First-principles data

When KCuSe [P63/mmc] is calculated with r2SCAN+rVV10, the κ$_L$ along a at 300 K (BTE, r2SCAN) is 4.05 W/mK, the lattice thermal conductivity along the b axis at 300 K (BTE, r2SCAN) is 4.05 W/mK, the lattice thermal conductivity along the c axis at 300 K (BTE, r2SCAN) is 1.73 W/mK, the mean free path above which phonons carry half of the heat at 300 K (Boltzmann transport, r²SCAN) is 23.2 nm, the mean κ$_{lat}$ at 300 K with no phonon–isotope scattering (r2SCAN phonon BTE) is 3.32 W/mK and the 4ph scattering rate Γ$_{4ph}$ normalised by the total rate for heat-carrying modes at 300 K (BTE with r2SCAN force constants) is 11.8 %.

When orthorhombic SnCu$_2$Se$_2$S [Cmc2$_1$] is calculated with r2SCAN (remark: without scattering by electrons), the κ$_L$ along a at 300 K (BTE, r2SCAN) is 5.13 W/mK, the lattice thermal conductivity along the b axis at 300 K (BTE, r2SCAN) is 5.43 W/mK, the lattice thermal conductivity along the c axis at 300 K (BTE, r2SCAN) is 5.94 W/mK, the mean κ$_{lat}$ at 300 K with no phonon–isotope scattering (r2SCAN phonon BTE) is 5.55 W/mK and the largest eigenvalue of κ$_{lat}$ (r2SCAN, phonon BTE, T = 300 K) is 5.94 W/mK.